Calculated properties

AgAsIn2S2 (I-4m2), under 1 GPa; PBE0; theoretical energy band gap 1.48 eV